monoclinic SrGe₂I₆ (space group C2/m), +1% equibiaxial strain in (001) / mBEEF (remark: doubtful) / directionally averaged hole effective mass (harmonic mean): 0.977 m_0
trigonal Co₈TaW₂Ti (space group P3m1) / EAM (force field) / single-crystal elastic constant C44: 53.62 GPa / ν_VRH: 0.347 / longitudinal acoustic velocity (polycrystalline average): 5.021 km/s / transverse sound velocity v_t of the polycrystalline aggregate: 2.430 km/s / Debye temperature Θ_D from the average sound velocity: 346.5 K